Calculated properties

| Compound | Space group | System | Functional | Remark | Result |
|---|---|---|---|---|---|
| Ga2Te3 | R-3m | on the lattice of In2Te3 | rVV10 | - | DOS within ~0.2 eV of EF 0.527 states/eV per atom |
| ZrMoS4 (zirconium molybdenum sulfide) | #59 | +1.2% axial strain in the [100] direction | rVV10 | - | lowest optical phonon frequency at Γ (imaginary shown as negative) 23.17 cm^-1 |
| Sc6AlN7 | Immm | +1.6% biaxial strain in the (001) plane | PET-OMAD-S (machine-learned potential) | - | cell volume per atom 11.0 A^3/atom |
| Zn3S2Te | #119 | - | HSE06 hybrid DFT | - | calculated Eg (direct) 2.129 eV |
| Ni2C (nickel carbide) | #58 | - | r2SCAN meta-GGA | - | lowest optical phonon frequency at Γ (imaginary shown as negative) 120.4 cm^-1 |
| V-Pd-Au compound VPd2Au | #69 | - | r2SCAN meta-GGA | - | DOS within ~0.4 eV of EF 0.636 states/eV per atom; maximum phonon frequency at Γ (simulation cell) 214.2 cm^-1; highest spin moment of any atom 2.109 μ_B |
| Co-Al compound CoAl4 | #166 | - | HSE06 hybrid DFT | doubtful: the run may have ended in a false, metastable or unconverged electronic or spin state | lowest optical phonon frequency at Γ (imaginary shown as negative) 96.12 cm^-1 |
| MgHg2ZnS4 (magnesium mercury zinc sulfide) | #160 | - | HSE06 hybrid DFT | - | calculated Eg (direct) 1.563 eV |